DFT results

Within scalar-relativistic ωB97M-V, an isolated system of one neutral sodium atom and one neutral yttrium atom (lowest-energy electronic solution found, vs. two non-interacting atoms) (remark: not checked against measurements) is found to have a two-body interaction energy at 1.1 Å separation of 58.01 eV, a two-body interaction energy at 1.2 Å separation of 40.77 eV, a two-body interaction energy at 1.3 Å separation of 28.74 eV, a two-body interaction energy at 1.4 Å separation of 20.41 eV, a two-body interaction energy at 1.5 Å separation of 14.37 eV and a two-body interaction energy at 1.6 Å separation of 10.10 eV.

an isolated system of one neutral rhodium atom and one neutral mercury atom (lowest-energy electronic solution found, vs. two non-interacting atoms) was studied in scalar-relativistic r2SCAN (remark: not checked against measurements), where its two-body interaction energy at 1.5 Å separation equals 33.30 eV, its two-body interaction energy at 1.6 Å separation equals 21.49 eV, its two-body interaction energy at 1.8 Å separation equals 8.479 eV, its two-body interaction energy at 2 Å separation equals 2.899 eV, its two-body interaction energy at 2.2 Å separation equals 0.488 eV and its two-body interaction energy at 2.4 Å separation equals -0.337 eV.

Within scalar-relativistic r2SCAN, an isolated system of one neutral selenium atom and one neutral palladium atom (lowest-energy electronic solution found, vs. two non-interacting atoms) (remark: not checked against measurements) is found to have a two-body interaction energy at 0.3 Å separation of 9602.2 eV, a two-body interaction energy at 0.4 Å separation of 4528.4 eV, a two-body interaction energy at 0.45 Å separation of 3237.2 eV, a two-body interaction energy at 0.5 Å separation of 2300.3 eV, a two-body interaction energy at 0.6 Å separation of 1247.0 eV and a two-body interaction energy at 0.7 Å separation of 735.7 eV.

Within scalar-relativistic CCSD(T), an isolated system of one neutral sodium atom and one neutral tantalum atom (lowest-energy electronic solution found, vs. two non-interacting atoms) (remark: not checked against measurements; lacks spin-orbit coupling, which matters here; less sure, as one determinant describes the pair poorly) is found to have a two-body interaction energy at 1.5 Å separation of 12.42 eV, a two-body interaction energy at 1.6 Å separation of 8.582 eV, a two-body interaction energy at 1.8 Å separation of 4.338 eV and a two-body interaction energy at 2.2 Å separation of 0.875 eV.